Q: What does transition-state theory on rev-vdW-DF2//r²SCAN+rVV10 give for the reaction MoCl5 → MoCl4* + Cl* at a full inhibitor layer of diethyl sulfide (bound by Et2S → C2H5S* + C2H5*; 2.6 per nm²), less one molecule per cell, on bare molybdenum(110) (in-plane cell area 1.54 nm², pressure of the gas 10 Pa) (remark: not checked against measurements; an unconfirmed saddle; its electronic state is in doubt; the inhibitors move aside, over an unknown barrier; the reference layer relaxed to a lower form; with estimated vibrations)?
A: The lg(k_rev/s⁻¹), T = 400 °C is 10.6.

Task: estimate the transition-state theory on HSE06-D3(BJ)//r²SCAN+rVV10 result for the reaction Si-H* + MoOCl4 → Si-(MoOCl4·H)* on H-passivated 4H-SiC(0001) with one H atom per top-layer Si (in-plane cell area 0.98 nm², pressure of the gas 10 Pa) (remark: r2SCAN+rVV10 missed its lab check on sticking probabilities; on the hexagonally stacked one of this polytype's two terraces).
Answer: lg(k_rev/s⁻¹), T = 250 °C -3.5

Q: What does transition-state theory on rev-vdW-DF2//r²SCAN+rVV10 give for the reaction MoCl5 → MoCl4* + Cl* at a full inhibitor layer of butanethiol (bound by BuSH → C4H9S* + ½ H2; 5.6 per nm²) on bare (100) face of TiN (in-plane cell area 1.78 nm², pressure of the gas 10 Pa) (remark: not checked against measurements; from a constrained structure, not a true saddle; its electronic state is in doubt; other bonds change too; the inhibitors move aside, over an unknown barrier; the reference layer relaxed to a lower form; the top may be a constrained point on the way into the layer; with estimated vibrations)?
A: The lg(k_rev/s⁻¹), T = 400 °C is -0.7.

Q: What does transition-state theory on optB88-vdW//r²SCAN+rVV10 give for the reaction O-H* + HfCl4 → O-HfCl3* + HCl on β-Si3N4(0001) surface terminated with 6.0 OH nm⁻² and 6.0 NH nm⁻² (in-plane cell area 1.50 nm², pressure of the gas 10 Pa) (remark: r2SCAN+rVV10 missed its lab check on sticking probabilities; a lower path may exist; the slab has a lower form)?
A: The lg(k_rev/s⁻¹), T = 250 °C is 8.3 and the log10 of the reaction probability at 250 °C is -6.2.

Task: estimate the transition-state theory on rev-vdW-DF2//r²SCAN+rVV10 result for the reaction C6H13S* → C6H13* + S* at a full inhibitor layer of hexanethiol (bound by HexSH → C6H13S* + ½ H2; 5.7 per nm²) on bare ruthenium(0001) (cell footprint 1.57 nm²) (remark: r2SCAN+rVV10 missed its lab check on layers' densities and losses; the products may lie far above their lowest places).
Answer: lg(k_rev/s⁻¹), T = 250 °C 10.5

Task: estimate the transition-state theory on rev-vdW-DF2//r²SCAN+rVV10 result for the reaction MoCl5 → MoCl4* + Cl* at a full inhibitor layer of 3-hexyne (bound by hexyne + H* → C6H11*; 2.7 per nm²) on amorphous MoO3 with 4.1 OH per nm² (a model of molybdenum's native oxide) (1.46 nm² cell, gas at 10 Pa) (remark: not checked against measurements; a product has no bond to the surface, and might desorb; a surface atom is drawn up, over an unknown barrier; an unconfirmed saddle; may be too low, as electrons probably enter the slab's coarsely sampled conduction band; one patch of a glass that a learned potential made; with estimated vibrations).
Answer: lg(k_rev/s⁻¹), T = 400 °C 6.2

Task: estimate the transition-state theory on r²SCAN+rVV10 result for the reaction O-H* + MoCp2H2 → O-MoH(C5H5)2* + H2 (MoCp2H2 = bis(cyclopentadienyl)dihydridomolybdenum) on amorphous SiO2 with 4.1 OH per nm² (1.45 nm² cell, gas at 10 Pa) (remark: this method missed its lab check on sticking probabilities; a higher saddle may lie on the way; one patch of a glass that a learned potential made; the reference surface relaxed to a lower form; the slab has a lower form; the surface rearranged as it relaxed).
Answer: lg(k_rev/s⁻¹), T = 250 °C -0.3 and log10 of the reaction probability at 250 °C -6.9

Task: estimate the transition-state theory on optB88-vdW//r²SCAN+rVV10 result for the reaction Hf(NEtMe)4 → C12H31HfN4* + H* (by C-H scission; Hf(NEtMe)4 = tetrakis(ethylmethylamido)hafnium) at a full inhibitor layer of butanal (bound by butanal → C4H7O* + ½ H2; 4.0 per nm²), less one molecule per cell, on bare W(110) (1.48 nm² cell, gas at 10 Pa) (remark: not checked against measurements; a product has no bond to the surface, and might desorb; with estimated vibrations).
Answer: lg(k_rev/s⁻¹), T = 250 °C 7.4

Q: What does transition-state theory on r²SCAN+rVV10 give for the reaction Hf(NMe2)4 → C8H23HfN4* + H* (by C-H scission; Hf(NMe2)4 = tetrakis(dimethylamido)hafnium) at a full inhibitor layer of ethanethiol (bound by EtSH → C2H5S* + ½ H2; 6.1 per nm²), less one molecule per cell, on bare copper(111) (in-plane cell area 1.48 nm², pressure of the gas 10 Pa) (remark: not checked against measurements; a product has no bond to the surface, and might desorb; an unconfirmed saddle; with estimated vibrations)?
A: The lg(k_rev/s⁻¹), T = 250 °C is 9.5.

Task: estimate the transition-state theory on rev-vdW-DF2//r²SCAN+rVV10 result for the reaction [C2H3O2]* + MoCl5 → Cl* + [C2H3O2]MoCl4* at a full inhibitor layer of acetic acid (bound by AcOH → C2H3O2* + ½ H2; 6.8 per nm²) on bare cobalt(0001) (in-plane cell area 1.47 nm², pressure of the gas 10 Pa) (remark: not checked against measurements; a chelated product may be lower; a product has no bond to the surface, and might desorb; an unconfirmed saddle; each molecule is taken to wait as the bound ion; with estimated vibrations).
Answer: lg(k_rev/s⁻¹), T = 400 °C -4.5

Task: estimate the transition-state theory on r²SCAN+rVV10 result for the reaction O-H* + Hf(NMe2)4 → O-Hf(NMe2)3* + HNMe2 (Hf(NMe2)4 = tetrakis(dimethylamido)hafnium) at a full inhibitor layer of acetylacetone (enol) (bound by Hacac + OH* → C5H7O2* + H2O; 3.1 per nm²), less one molecule per cell, on amorphous Ta2O5 with 4.7 OH/nm² (in-plane cell area 1.27 nm², pressure of the gas 10 Pa) (remark: not checked against measurements; one patch of a glass that a learned potential made; other bonds change too; the slab has a lower form; with estimated vibrations).
Answer: lg(k_rev/s⁻¹), T = 250 °C 8.1 and log10 of the reaction probability at 250 °C 0.0

Task: estimate the transition-state theory on optB88-vdW//r²SCAN+rVV10 result for the reaction O-H* + Hf(NEtMe)4 → O-Hf(NEtMe)3* + HNEtMe (Hf(NEtMe)4 = tetrakis(ethylmethylamido)hafnium) at a full inhibitor layer of trimethoxy(propyl)silane (bound by Si(nPr)(OMe)3 + H* → SiC5H13O2* + CH4O; 2.5 per nm²), less one molecule per cell, on amorphous HfO2 with 6.7 OH/nm² (in-plane cell area 1.19 nm², pressure of the gas 10 Pa) (remark: not checked against measurements; one patch of a glass that a learned potential made; with estimated vibrations).
Answer: lg(k_rev/s⁻¹), T = 250 °C 2.5 and log10 of the reaction probability at 250 °C -10.5